First-principles data

According to r2SCAN, Ru on the Ni sublattice at the Σ5 (310)[001] symmetric tilt GB of NiSi₂ with the fluorite structure (solute swapped for a Ni atom 2.7 Å from the plane of the boundary, one per 0.92 nm² of boundary area) (remark: not checked against measurements) has an energy of the segregated solute minus that of the solute on a substitutional site in bulk NiSi₂ of 0.55 eV. According to PBEsol, phosphorus substituting for nickel at the coincidence interface between Si-terminated NiSi₂(111) and Si-terminated 3C-SiC(111) (solute coverage 1 atom per 1.13 nm², 9:13 coincidence cell, 13.9° rotation, SiC strained 2.9% and 2.9%) (remark: not checked against measurements; an idealized interface, with no sites tried inside the SiC) has a segregation energy at the most stable site, relative to a substitutional site in bulk NiSi₂ (negative = favorable segregation) of -0.83 eV. At the r2SCAN level, P substituting for Ni at the coincidence interface of Si-terminated NiSi2(111) with O-terminated α-quartz SiO2(0001) (substituting for Ni 2.3 Å from the interface plane, one solute atom per 0.88 nm², matched at 7:4 surface cells, rotated by 19.1°, SiO2 strained by 2.4% and 2.4%) (remark: not checked against measurements; an idealized interface, with no sites tried inside the SiO2; the partner has distorted; may depend strongly on the coverage) shows an energy of the segregated solute minus that of the solute on a substitutional site in bulk NiSi₂ of -0.99 eV.